Simulation summary

formation of [In(C₂O₄)(H₂O)₄]⁺ from [In(H₂O)₆]³⁺ and C₂O₄²⁻ in aqueous solution with release of 2 H₂O, ligand, in any protonation state: oxalate by PBE0-D3(BJ)/SMD//B3LYP-D4 with no outer waters (remark: the same calculation in ωB97M-V/SMD missed its lab check; the method's mean absolute error on like measurements is 8.8 log units) → log10 of the complex formation constant at 25 °C 20.3
a-InGaZnO (In:Ga:Zn = 1:1:2), O atom (bonded to 1 In, 1 Ga and 2 Zn; 3.37 Å from the defect) at interstitial H (charge -1; as a hydroxyl; nearest metals Zn at 2.6 Å, Zn at 2.6 Å, Ga at 2.6 Å, Ga at 2.6 Å and In at 2.9 Å) by r²SCAN (remark: such values missed their lab check; a learned potential made the glass; metals trap two of the electrons, and in HSE06 such forms are almost never as stable as charge +1; includes a lasting rearrangement of the glass) → ¹⁷O C_Q -4.70 MHz, asymmetry η_Q of the quadrupole coupling tensor 0.67
gaseous ZnEt(OtBu)⁻, doublet, anion of: (tert-butoxo)(ethyl)zinc by ωB97X-D3(BJ) (remark: the ion is at best metastable) → E_ZPE 5.116 eV
C11b MoSi2(110) / C11b WSi2(110) junction, bottom → top, ε_max = 0.2%, close-packed rows ∥ by r²SCAN (remark: an idealized interface) → net charge per unit area of the bottom MoSi₂ from Bader analysis 0.1 e/nm², Bader-partitioned net charge per unit area of the upper WSi₂ -0.1 e/nm²
surface decomposition of SiCl₃I* to SiCl₂I* + Cl* on the Si termination of tetragonal-phase WSi₂(112) by harmonic transition-state theory on optB88-vdW//rev-vdW-DF2 (remark: the same calculation in rev-vdW-DF2 missed its lab check on barriers) → log10(k_1/s⁻¹), forward step, T = 200 °C 7.9, log10(k_1/s⁻¹), forward step, T = 300 °C 8.9, log10(k_1/s⁻¹), forward step, T = 400 °C 9.6, log10 of the site-normalized backward rate constant in s⁻¹ at unit coverages, 300 °C -5.1, log10 of the reaction probability per incident gas molecule at 300 °C -2.7
Cl/Si(100)-(2×1) (1 ML, one Cl per dimer atom), surface Si atom (bonded to Cl and 2 Si, and to O of the adsorbate; 1.9 Å below the adsorbate-free surface's top heavy atom) beside reacted butanal (inserted into a surface Si-Si bond), adsorbed at a surface density of 0.85 × 10¹⁴ per cm² by r2SCAN+rVV10 (remark: other products may be lower) → Si–Cl bond length 2.05 Å, shortest Si–Si bond length 2.33 Å, longest Si-Si bond distance 2.36 Å, Si–O bond length to the adsorbate 1.64 Å
NiSi₂ film grown by thermal ALD from sequential Ni(CO)₄ and Si₃H₈ exposures, in that order, on Si-terminated NiSi₂(111), doses: 10 Pa for 2 s then 100 Pa for 10 s, with 5 s purges by a mean-field microkinetic model on r2SCAN+rVV10//rev-vdW-DF2 (worse than guessing on published processes) (remark: this model missed its lab check; growth from the precursor alone may be false; the model has no sink for the precursor's carbon, so any that stays limits growth; unlimited, CVD-like growth from an endless supply of gas) → net Ni GPC at 400 °C 8.1 atoms/nm², net Si GPC at 400 °C 16 atoms/nm²
In-Zn-O in the amorphous phase (In:Zn at. ratio 2:1), In atom (neighbours O at 2.06, 2.15, 2.17, 2.37 and 2.44 Å; H at 1.81 Å; nearest metal Zn at 3.13 Å; 1.81 Å from the defect) at an O vacancy holding two H (charge 0; as two H on metals; the missing O was bonded to 4 In; nearest metals In at 2.1 Å, In at 2.2 Å, In at 2.7 Å, In at 3.0 Å and In at 3.5 Å) by LAK ΔSCF on r2SCAN geometries (remark: not checked against measurements; a learned potential made the glass; the structure isn't a minimum in HSE06) → E_B(In 3d) − ⟨E_B(In 3d, defect-free film)⟩ -0.46 eV
cleavage of the Si-N bond in SiF₃-N(SiH₃)₂ (a Si3N4 model cluster) by aqueous F⁻, 3 extra explicit H2O, [etchant] = 1 M, associative pathway by DLPNO-CCSD(T)/CBS//B3LYP-D4 plus ωB97M-V/SMD solvation (remark: this method missed its lab check; ωB97M-V's Si-N barriers are far below those from measured etch rates) → largest free energy barrier at 25 °C measured from the reactants or any preceding minimum 76.4 kJ/mol, log10 of the Eyring rate constant per bond (s⁻¹) at 25 °C and 1 M etchant -0.6
dissociation of adsorbed BH into adsorbed B and H on Mo(110) with 10.7 preadsorbed F atoms per nm², surface cell area 1.12 nm² by harmonic transition-state theory on optB88-vdW//rev-vdW-DF2 (remark: the same calculation in rev-vdW-DF2 missed its lab check on clean surfaces' barriers; the layer has a lower arrangement that the search missed; the barrier may be too high, as the path starts above the reactants' lowest state) → log10 of the site-normalized backward rate constant in s⁻¹ at unit coverages, 300 °C 8.7
amorphous In-Ga oxide (In:Ga = 3:1), In atom (bonded to 5 O; 3.76 Å from the defect) at an O vacancy holding one H (charge -1; as H on metal; the missing O was bonded to 3 In and 1 Ga; nearest metals In at 2.0 Å, Ga at 2.1 Å, In at 2.5 Å, In at 3.3 Å and In at 3.6 Å) by r²SCAN (remark: not checked against measurements; a learned potential made the glass; it may ionize in a larger cell; metals trap two of the electrons, and in HSE06 such forms are almost never as stable as charge +1; includes a lasting rearrangement of the glass; without the cell's charged background, about 0.2 eV higher per unit of positive charge; with the core hole its sign may differ) → In 1s BE shift (initial state only) vs. mean In BE of the defect-free film -0.15 eV, initial-state contribution to the In 1s binding energy shift, referenced to the same atom with no defect present 0.07 eV
In-Zn-O in the amorphous phase (In:Zn at. ratio 5:1), In atom (bonded to 5 O; 2.85 Å from the defect) at interstitial H (charge +1; as a hydroxyl; nearest metals In at 2.5 Å, In at 2.7 Å, In at 2.8 Å, In at 2.8 Å and In at 2.9 Å) by r²SCAN (remark: not checked against measurements; a learned potential made the glass; without the cell's charged background, about 0.2 eV higher per unit of positive charge; with the core hole its sign may differ) → In 1s BE shift (initial state only) vs. mean In BE of the defect-free film -0.28 eV, initial-state contribution to the In 1s binding energy shift, referenced to the same atom with no defect present -0.20 eV